Simulation summary

BaLa2Se4 (Fd-3m)
functional: r2SCAN meta-GGA
remark: without LO-TO splitting
highest zone-center phonon frequency: 178 cm⁻¹

Al₂B₃N₅ (#119), +2% (100) biaxial strain, out-of-plane dimension fixed
functional: PET-MAD-S 1.6 (machine-learned potential)
energy relative to the unstrained cell: 13.88 meV/atom
mean in-plane stress, positive in tension: 14.17 GPa

Fe2Co (I4/mmm)
functional: AM05
net magnetic moment: 2.31 μB per atom

SrTa2SO5 (Cm)
functional: DFT (PBEsol)
remark: doubtful
hole mass (harmonic mean over directions): 4.035 m_e